Calculated properties

Calculations on rutile-type ruthenium dioxide(001) (film 6.2 angstroms in thickness) with r2SCAN yield a surface energy of 1.98 J/m².
Calculations on orthorhombic CaAg(001) [No. 63] (film 9.1 angstroms in thickness) with LDA yield a density of states within about 0.2 eV of the Fermi level of 0.571 states/eV per atom.
Calculations on phosphorus replacing selenium (P_Se) in a sheet of HfSe2 (hafnium diselenide) (-0.8% in-plane biaxial strain, 4.17% P doping) with PBEsol yield a height between the outermost atoms of 3.199 Å, a mean distance from the doped site to its 3 nearest neighbours of 2.510 Å and a change in area per atom of 0.000 %.
Calculations on a neutral vacant titanium site (Va_Ti) (site 1 of 2) in tetragonal ordered Hf0.25Zr0.25Ti0.5N [No. 119] (cell size N_atoms = 32) with r2SCAN yield a density of states within about 0.4 eV of the Fermi level of 0.350 states/eV per atom.
Calculations on zirconium replacing yttrium (Zr_Y) in tetragonal YRu2Si2 [No. 139] (1 out of 5) with PBEsol yield a substitution energy of 0.64 eV.
Calculations on the (0001) surface of SnO2 [P3221] (6.3 Å film) with MACE-MPA-0 (machine-learned potential) yield a surface energy of 0.62 J/m².
With PET-OMat-S (machine-learned potential), we obtain for a neutral vacant nitrogen site (Va_N) (next to 1 Ga and 3 In) in monoclinic ordered In0.5Ga0.25Al0.25N [No. 6] (32-atom cell, chemical potentials of the pure elements) a defect formation energy of 1.13 eV.
Calculations on a freestanding sheet of rhombohedral GeBiSbTe4 [No. 160] (1 layer thick) with rev-vdW-DF2 (remark: doubtful) yield an ionization potential of 5.39 eV.
With rev-vdW-DF2, we obtain for a neutral vacant tungsten site (Va_W) (next to 6 Se) in trigonal ordered W0.75Mo0.25SeTe [No. 156] (cell size N_atoms = 36) (remark: doubtful: the moment doesn't fit the electron count, so bands are partly filled on this k-mesh) a net spin moment of the cell of 0.878 μB and a largest spin moment on one atom of 0.090 μB.
Calculations on orthorhombic In2GaAsSb2(010) [No. 44] (film 6.6 angstroms in thickness) with HSE06+D3(BJ) yield an electron affinity of 4.39 eV.
Calculations on tetragonal ordered KMgSb0.25As0.75 [No. 107] with LDA yield an energy of formation of -0.74 eV per atom.
Calculations on rhombohedral Hf2CO [No. 166] with LDA yield a density of states within about 0.4 eV of the Fermi level of 0.278 states/eV per atom.